When a free-standing (100) slab of tetragonal (P42/nmc) ZrO2 with 6 cation layers (indexed on a 3.6 × 3.6 × 5.2 Å cell, bare) is calculated with r2SCAN+rVV10 (remark: not checked against measurements; the film left that phase as it relaxed, and what it became depends on the search), the spacing between cation layers 1 and 2 (counted from the surface, mean of both faces) is 1.151 Å, the spacing between cation layers 2 and 3 (counted from the surface, mean of both faces) is 2.518 Å and the spacing between cation layers 3 and 4 (counted from the surface, mean of both faces) is 1.265 Å.

We ran r2SCAN+rVV10 on a free-standing (011) film of 8 cation layers cut from polar orthorhombic (Pca21) HfO2 (polar axis c, with 1 × (OH⁻ added on the positive face and H⁺ added on the negative face) per 37 Å² cell) (remark: not checked against measurements) and found that its spacing between cation layers 1 and 2 (counted from the polarization's positive face) is 1.382 Å, its spacing between cation layers 2 and 3 (counted from the polarization's positive face) is 1.969 Å, its spacing between cation layers 3 and 4 (counted from the polarization's positive face) is 1.720 Å, its spacing between cation layers 4 and 5 (counted from the polarization's positive face) is 1.822 Å, its spacing between cation layers 5 and 6 (counted from the polarization's positive face) is 1.737 Å and its spacing between cation layers 6 and 7 (counted from the polarization's positive face) is 1.861 Å.

When a freestanding (100)-oriented Hf0.5Zr0.5O2 thin film 8 cation layers thick, cut from the ferroelectric orthorhombic Pca2_1 phase (polar axis c, Hf and Zr in alternate planes, bare) is calculated with r2SCAN+rVV10 (remark: not checked against measurements), the spacing between cation layers 1 and 2 (counted from the polarization's positive face) is 2.653 Å, the spacing between cation layers 2 and 3 (counted from the polarization's positive face) is 2.643 Å, the spacing between cation layers 3 and 4 (counted from the polarization's positive face) is 2.633 Å, the spacing between cation layers 4 and 5 (counted from the polarization's positive face) is 2.629 Å, the spacing between cation layers 5 and 6 (counted from the polarization's positive face) is 2.632 Å and the spacing between cation layers 6 and 7 (counted from the polarization's positive face) is 2.644 Å.